Simulation summary

Calculations on O on the C site in 4H-SiC with HSE06 yield a M_tot (q = +2) of 0 μB, a M_tot (q = +1) of 1 μB and a M_tot (q = 0) of 0 μB.
With HSE06, we obtain for a complex of a missing O atom and La on the Hf site in m-HfO₂ a M_tot (q = +2) of 1 μB, a M_tot (q = +1) of 0 μB, a M_tot (q = 0) of 1 μB, a M_tot (q = -1) of 0 μB and a M_tot (q = -2) of 1 μB.
Calculations on a complex of Li at an interstitial site and Hf on the Si site in α-quartz SiO₂ with HSE06 (remark: the host may rearrange around Hf_Si–Li_i(-1)) yield a M_tot (q = -1) of 0 μB.
With HSE06, we obtain for Ti on the Ga site in monoclinic Ga₂O₃ a M_tot (q = +1) of 0 μB and a M_tot (q = 0) of 1 μB.
Calculations on a complex of H at an interstitial site and F on the S site in 2H-MoS₂ (No. 194) with HSE06 yield a M_tot (q = +2) of 0 μB, a M_tot (q = 0) of 0 μB and a M_tot (q = -1) of 1 μB.
With HSE06, we obtain for a complex of Sr on the Zr site and Al on the Zr site in monoclinic ZrO₂ (remark: the host may rearrange around Al_Zr–Sr_Zr(0)) a M_tot (q = 0) of 1 μB.
With HSE06, we obtain for a complex of B on the Ga site and B on the Ga site in zinc-blende GaAs (No. 216) a M_tot (q = 0) of 0 μB.
Calculations on Au on Si's site next to interstitial vanadium (V, which isn't a vacancy) in diamond cubic Si (Fd-3m) with HSE06 yield a M_tot (q = +2) of 2 μB, a M_tot (q = +1) of 1 μB, a M_tot (q = 0) of 2 μB and a M_tot (q = -1) of 3 μB.
With HSE06, we obtain for a complex of Y on the Hf site and Al on the Zr site in ordered Hf₀.₅Zr₀.₅O₂ (No. 7) (an ordered alloy) a M_tot (q = 0) of 0 μB and a M_tot (q = -2) of 0 μB.
With HSE06, we obtain for a complex of H at an interstitial site and P on the Si site in Si₂N₂O (No. 36) (remark: P_Si–H_i(+2) is lower with its parts further apart) a M_tot (q = +2) of 0 μB.
With HSE06, we obtain for Cl on O's site next to N on O's site in alpha-Al2O3 (R-3c) (remark: Cl_O–N_O(+4) may not be converged; the host may rearrange around Cl_O–N_O(+4)) a M_tot (q = +4) of 0 μB.
With HSE06, we obtain for a complex of Si on the Zn site and Mg on the Zn site in wurtzite ZnO (No. 186) a M_tot (q = +2) of 0 μB.
With HSE06, we obtain for Mg on Al's site next to a vacancy of La in rhombohedral LaAlO3 (R-3c) (remark: the host may rearrange around Mg_Al–v_La(0)) a M_tot (q = 0) of 0 μB.
With HSE06, we obtain for a complex of Ca on the Y site and Ca on the Y site in bixbyite Y₂O₃ a M_tot (q = 0) of 0 μB and a M_tot (q = -2) of 0 μB.
With HSE06, we obtain for a complex of a missing O atom and a missing O atom in rutile (TiO₂) (remark: sensitive to the host's soft mode; v_O–v_O(+4) may not be converged) a M_tot (q = +4) of 0 μB.
With HSE06, we obtain for a complex of Ti on the Mg site and B on the Mg site in B1 MgO (remark: B_Mg–Ti_Mg(-2) has rearranged away from the named sites; the host may rearrange around B_Mg–Ti_Mg(-2); some electrons of B_Mg–Ti_Mg(-2) may be the host's own; B_Mg–Ti_Mg can rearrange into a lower defect) a M_tot (q = -2) of 1 μB.
Calculations on a complex of a missing Al atom and O on the As site in B3 AlAs with HSE06 (remark: another spin is within 0.1 eV) yield a M_tot (q = 0) of 2 μB.
Calculations on a complex of Sn on the In site and Cd on the In site in zinc-blende InP with HSE06 yield a M_tot (q = 0) of 0 μB.
With HSE06, we obtain for a complex of Ca on the Ga site and As on the N site in wurtzite GaN (remark: As_N–Ca_Ga can rearrange into a lower defect) a M_tot (q = +3) of 0 μB, a M_tot (q = +2) of 1 μB, a M_tot (q = +1) of 0 μB, a M_tot (q = 0) of 1 μB and a M_tot (q = -1) of 0 μB.
With HSE06, we obtain for a complex of substitutional B and substitutional B in diamond-cubic Ge a M_tot (q = -2) of 0 μB.
With HSE06, we obtain for a complex of a missing Ge atom and F on the O site in quartz-type GeO₂ (remark: a lower state of F_O–v_Ge(+2) may be missing; F_O–v_Ge can rearrange into a lower defect) a M_tot (q = +2) of 1 μB.